Computed values

[DFT-LDA] ordered In0.5Ga0.5N [P3m1, no. 156], shear strain of +3.6% between the [0001] and [1-100] directions: hole effective mass m_h* harmonically averaged over directions = 0.194 m₀, strain energy = 3.337 meV atom⁻¹, shearing stress = 2.246 GPa
[MACE-MPA-0 (machine-learned potential)] Co6 Ta1 W1 [P-6m2, no. 187]: mean atomic volume = 11.9 Å3/atom
[DFT-LDA] F2 I2 Sn1 Sr1, freestanding sheet, using the CaSnF2I2 cell parameters (remark: doubtful): IP = 6.14 eV
[PBE+U] Al18 Er2 Gd1 Y3 [R3m, no. 160]: unit-cell edge length a = 6.186 Å, lattice constant c = 42.30 Å
[LAK] Cd1 S1 Se1 Zn1 [P3m1, no. 156], at 4 GPa: mean atomic volume = 23.6 Å3/atom
[SevenNet-l3i5 (machine-learned potential)] Hf1 O3 Zn1 [R3c, no. 161], (11-20)-plane biaxial strain: -1%: strain energy = 1.894 meV atom⁻¹, average in-plane normal stress (+ tensile, − compressive) = -2.580 GPa
[GGA-PBE] SnSiGe2 [R3m], +0.8% uniaxial strain along [0001]: mean atomic volume = 25.9 Å3/atom
[PET-OMat-S (machine-learned potential)] ordered W0.5Mo0.5N [Pnnm, no. 58]: softest optical mode frequency at q = 0 (negative if unstable) = -79.98 1/cm